compound  case  method  remark  quadrupole coupling C_Q of ¹⁷O [MHz]  field-gradient asymmetry η
low-density amorphous structure of InGaZnO₄ at 5.53 grams per cubic centimetre  O atom (of a hydroxyl; neighbours Zn at 2.05 Å (which has 5 O), In at 2.22 Å (6 O), In at 2.25 Å (6 O); H at 0.967 Å; 0.97 Å from the defect) at interstitial H (charge +1; as a hydroxyl; nearest metals Zn at 2.6 Å, In at 2.7 Å, In at 2.8 Å, Ga at 3.2 Å and Ga at 3.2 Å)  DFT-r2SCAN  such values missed their lab check; a learned potential made the glass; includes a lasting rearrangement of the glass  -6.55  0.22